Calculated properties

DFT-PBEsol gives a Sr-for-Ca substitution in tetragonal CaCu2O4 (I41/a, no. 88) (sublattice concentration 1/4) a calculated largest Eg near the Fermi energy of 0.637 eV and a calculated HOMO-LUMO gap of 0.637 eV.
DFT-HSE06 predicts that a Ta-for-In substitution in indium nitride (sublattice concentration 1/18) has a calculated largest Eg near the Fermi energy of 0.693 eV and a calculated HOMO-LUMO gap of 0.000 eV. Measurements on undoped InN (P63mc) find a band gap of 0.7 eV (approximate).
DD-RSH-CAM predicts that cubic LiSr4B3N6 (Im-3m, no. 229) has a calculated largest Eg near the Fermi energy of 4.175 eV and a calculated HOMO-LUMO gap of 4.175 eV.
MS0 predicts that Mg2Zn2SeTe3 (P1) has a calculated largest Eg near the Fermi energy of 1.268 eV and a calculated HOMO-LUMO gap of 1.268 eV.